cation-codoped polar orthorhombic ZrO₂ containing Ba (3.12% of cation sites) and W (3.12% of cation sites), 0 GPa, Zr₃₀BaWO₆₄ quasirandom supercell, single configuration | r²SCAN+rVV10 | mean Z* of Ba 2.93 e | mean Z* of Zr 5.39 e | mean Z* of W 6.77 e | mean Z* of O -2.68 e